First-principles data

Zr2MoRh [P4/mmm], on the lattice of Zr2MoAg by GGA-PBEsol => ρλ perpendicular to the c-axis 10.84 10⁻¹⁶ Ω m², ρλ figure of merit for c-axis transport 12.24 10⁻¹⁶ Ω m²
RuHf$_{2}$N$_{3}$ [I4/mmm, #139] by GGA-PBEsol => ρλ perpendicular to the c-axis 8.816 10⁻¹⁶ Ω m², ρλ figure of merit for c-axis transport 68.15 10⁻¹⁶ Ω m², Poisson's ratio (Voigt–Reuss–Hill average) 0.348
MoNbTiSi [P4mm, #99], fixed TiNbMoGa cell by r²SCAN => ρλ perpendicular to the c-axis 11.29 10⁻¹⁶ Ω m², ρλ figure of merit for c-axis transport 14.04 10⁻¹⁶ Ω m²
SnYCd$_{2}$N [P4/mmm, #123] by GGA-PBEsol => ρλ perpendicular to the c-axis 22.66 10⁻¹⁶ Ω m², ρλ figure of merit for c-axis transport 29.31 10⁻¹⁶ Ω m², Poisson's ratio (Voigt–Reuss–Hill average) 0.296, polycrystalline P-wave velocity 4.351 km/s, v$_{t}$ (polycrystal) 2.341 km/s, Debye temperature (elastic) 287.6 K
YSc$_{2}$Ba [P4/mmm, #123] by r²SCAN => ρλ perpendicular to the c-axis 12.73 10⁻¹⁶ Ω m², ρλ figure of merit for c-axis transport 37.32 10⁻¹⁶ Ω m²
AuYP$_{2}$ [I$\bar{4}$m2, #119], fixed YNiP$_{2}$ cell by r²SCAN => ρλ perpendicular to the c-axis 21.42 10⁻¹⁶ Ω m², ρλ figure of merit for c-axis transport 29.79 10⁻¹⁶ Ω m²
ZnRh$_{2}$Nb [P4/mmm, #123], fixed MoRh$_{2}$Zn cell by r²SCAN => ρλ perpendicular to the c-axis 6.125 10⁻¹⁶ Ω m², ρλ figure of merit for c-axis transport 6.619 10⁻¹⁶ Ω m²
ZnRh$_{3}$Sr$_{2}$ [R$\bar{3}$m, #166] by GGA-PBEsol => ρλ perpendicular to the c-axis 16.08 10⁻¹⁶ Ω m², ρλ figure of merit for c-axis transport 48.32 10⁻¹⁶ Ω m², Poisson's ratio (Voigt–Reuss–Hill average) 0.336, polycrystalline P-wave velocity 4.350 km/s, v$_{t}$ (polycrystal) 2.160 km/s, Debye temperature (elastic) 272.6 K
Ga$_{3}$Sr [R$\bar{3}$m, #166] by r²SCAN => ρλ perpendicular to the c-axis 17.80 10⁻¹⁶ Ω m², ρλ figure of merit for c-axis transport 21.28 10⁻¹⁶ Ω m²
Zr$_{3}$Ti [P4/mmm, #123], fixed TiTa$_{3}$ cell by r²SCAN => ρλ perpendicular to the c-axis 6.284 10⁻¹⁶ Ω m², ρλ figure of merit for c-axis transport 5.630 10⁻¹⁶ Ω m²
CdAgCa$_{2}$ [P4/mmm, #123], fixed Ca$_{2}$AgIn cell by GGA-PBEsol => ρλ perpendicular to the c-axis 10.04 10⁻¹⁶ Ω m², ρλ figure of merit for c-axis transport 10.12 10⁻¹⁶ Ω m²
ScMg2Sb [P4/mmm] by GGA-PBEsol => ρλ perpendicular to the c-axis 10.63 10⁻¹⁶ Ω m², ρλ figure of merit for c-axis transport 11.79 10⁻¹⁶ Ω m²
CuRh$_{2}$ [I4/mmm, #139] by GGA-PBEsol => ρλ perpendicular to the c-axis 5.030 10⁻¹⁶ Ω m², ρλ figure of merit for c-axis transport 5.357 10⁻¹⁶ Ω m²
ZnV$_{3}$ [P4/mmm, #123], fixed V$_{3}$Al cell by r²SCAN => ρλ perpendicular to the c-axis 7.875 10⁻¹⁶ Ω m², ρλ figure of merit for c-axis transport 13.31 10⁻¹⁶ Ω m²
tetragonal CsO$_{2}$ by WC => ρλ perpendicular to the c-axis 21.17 10⁻¹⁶ Ω m², ρλ figure of merit for c-axis transport 7.836 10⁻¹⁶ Ω m²
MgAgSn2 [P4/mmm] by r²SCAN => ρλ perpendicular to the c-axis 8.958 10⁻¹⁶ Ω m², ρλ figure of merit for c-axis transport 10.86 10⁻¹⁶ Ω m²
Ni$_{2}$ZrZn [P4/mmm, #123], fixed MgZrNi$_{2}$ cell by GGA-PBEsol => ρλ perpendicular to the c-axis 9.274 10⁻¹⁶ Ω m², ρλ figure of merit for c-axis transport 10.33 10⁻¹⁶ Ω m²
GaNb$_{2}$P [R$\bar{3}$m, #166] by r²SCAN => ρλ perpendicular to the c-axis 11.45 10⁻¹⁶ Ω m², ρλ figure of merit for c-axis transport 10.42 10⁻¹⁶ Ω m²
hcp Cd [P6$_{3}$/mmc, #194] by optB86b-vdW => ρλ perpendicular to the c-axis 12.64 10⁻¹⁶ Ω m², ρλ figure of merit for c-axis transport 11.85 10⁻¹⁶ Ω m²
YSc$_{2}$ [I4/mmm, #139] by GGA-PBEsol => ρλ perpendicular to the c-axis 9.087 10⁻¹⁶ Ω m², ρλ figure of merit for c-axis transport 16.65 10⁻¹⁶ Ω m²
Rh$_{2}$Ni [I4/mmm, #139] by r²SCAN => ρλ perpendicular to the c-axis 3.740 10⁻¹⁶ Ω m², ρλ figure of merit for c-axis transport 3.907 10⁻¹⁶ Ω m²
AgSrBa$_{2}$ [P4mm, #99], fixed Ba$_{2}$SrZn cell by r²SCAN => ρλ perpendicular to the c-axis 26.66 10⁻¹⁶ Ω m², ρλ figure of merit for c-axis transport 25.36 10⁻¹⁶ Ω m²
Sc$_{2}$AsTe [R3m, #160] by r²SCAN => ρλ perpendicular to the c-axis 16.16 10⁻¹⁶ Ω m², ρλ figure of merit for c-axis transport 71.16 10⁻¹⁶ Ω m²
SrCuPtGa2 [I-4m2] by GGA-PBEsol => ρλ perpendicular to the c-axis 10.00 10⁻¹⁶ Ω m², ρλ figure of merit for c-axis transport 17.08 10⁻¹⁶ Ω m², Poisson's ratio (Voigt–Reuss–Hill average) 0.407, polycrystalline P-wave velocity 3.363 km/s, v$_{t}$ (polycrystal) 1.331 km/s, Debye temperature (elastic) 167.9 K